{"formula": "B1 columbium carbide", "measured": "zone-centre TO phonon 17 THz, or 567 cm⁻¹ (zone-centre optical mode, TO and LO not distinguished)", "xc": "DFT (r2SCAN)", "remark": "without LO-TO splitting", "ω_max(Γ) [cm^-1]": 511}
{"formula": "ScAlO3", "sg": "R-3", "xc": "DFT (LDA)", "E_form [eV/atom]": -3.6}
{"formula": "ordered InSe0.5S0.5", "sg": "P-6m2", "xc": "DFT (LDA)", "lowest ω_opt(Γ) (< 0 if imaginary) [cm^-1]": 18.65}
{"formula": "AuScZn2", "sg": "Fm-3m", "xc": "DFT (PBE)", "V/N [Å^3/atom]": 17}
{"formula": "CoSi", "sg": "F-43m", "xc": "DFT (PBE)", "near-Fermi-level density of states (DOS, window half-width ≈ 0.2 eV) [states/eV per atom]": 0.526, "ΔE relative to P213 [meV atom⁻¹]": 979.0}
{"formula": "La2FeAlO6", "sg": "R-3", "case": "biaxially strained by +1.6% in the (0001) plane, cell otherwise fixed", "xc": "DFT (PBEsol)", "remark": "doubtful: the run may have ended in a false, metastable or unconverged electronic or spin state", "near-Fermi-level density of states (DOS, window half-width ≈ 0.2 eV) [states/eV per atom]": 0.532, "electron spin polarization in an energy window around E_F [%]": -99.99, "largest local spin magnetic moment μ_spin [μB]": 0.889, "strain energy per atom [meV atom⁻¹]": 7.276}
{"formula": "RuCo2PtSi8", "sg": "R3m", "case": "-3% isotropic strain within the (0001) plane", "xc": "DFT (PBE)", "near-Fermi-level density of states (DOS, window half-width ≈ 0.4 eV) [states/eV per atom]": 0.314, "strain energy per atom [meV atom⁻¹]": 13.02, "average in-plane normal stress (+ tensile, − compressive) [GPa]": -4.745}
{"formula": "baddeleyite-type hafnium(IV) oxide", "measured": "band gap 5.8 eV (monoclinic)", "xc": "BLYP", "theoretical band gap [eV]": 4.0}
{"formula": "alpha-PbO2-type titanium(IV) oxide", "measured": "TiO2 (P42/mnm): Young's modulus 284.2 GPa (density 4250 kg/m3, read from graph); TiO2 (phase not stated): Poisson's ratio 0.28 (polycrystal, 298 K), transverse speed of sound 5.13 km/s (298 K); TiO2 (rutile, P42/mnm): shear modulus 108.1 GPa, longitudinal speed of sound 9.26 km/s (polycrystal, Hill average from single-crystal data), Debye temperature 758 K", "xc": "PET-OMat-S (machine-learned potential)", "arithmetic mean of the Voigt and Reuss shear moduli [GPa]": 79.57, "Hill Young's modulus E_H [GPa]": 210.8, "Poisson's ratio ν_H in the Hill approximation": 0.325, "speed of sound (longitudinal, polycrystalline) [km/s]": 8.536, "polycrystalline shear wave velocity [km/s]": 4.351, "elastic Debye temperature θ_D [K]": 662.5}
{"formula": "ordered In0.5Ga0.5AlS3", "sg": "Cm", "xc": "HSE06@PBE", "theoretical lowest direct bandgap [eV]": 3.293}
{"formula": "Al4B4N4As3P", "sg": "P-6m2", "case": "+4.5% isotropic strain within the (0001) plane", "xc": "PBE+D3(BJ)", "lattice strain perpendicular to the (0001) planes [%]": -1.010}
{"formula": "TiFeSb", "sg": "F-43m", "xc": "DFT (PBEsol)", "calculated density [g/cm³]": 7.393, "nearest-neighbor distance averaged over all atoms [Å]": 2.543, "lattice parameter a [Å]": 5.873, "⟨d⟩ from the Fe site to its 8 NNs [Å]": 2.543}
{"formula": "diarsenic tritelluride", "case": "nanosheet", "xc": "DFT (PBEsol)", "electron affinity χ [eV]": 4.1}
{"formula": "ordered Na0.5Li0.5NbO3", "sg": "R3", "case": "-2% isotropic strain within the (0001) plane", "xc": "DFT (r2SCAN)", "electron effective mass m* [mₑ]": 1.26}
{"formula": "Zn8S2Se3Te3", "sg": "Pm", "xc": "PET-MAD-S 1.6 (machine-learned potential)", "V/N [Å^3/atom]": 24}
{"formula": "SnGeC14", "sg": "P-42m", "xc": "PET-OMat-S (machine-learned potential)", "arithmetic mean of the Voigt and Reuss shear moduli [GPa]": 244.0, "Hill Young's modulus E_H [GPa]": 569.7, "elastic tensor component C11 [GPa]": 549.8, "elastic tensor component C12 [GPa]": 145.6, "elastic tensor component C13 [GPa]": 151.9, "elastic tensor component C33 [GPa]": 571.0}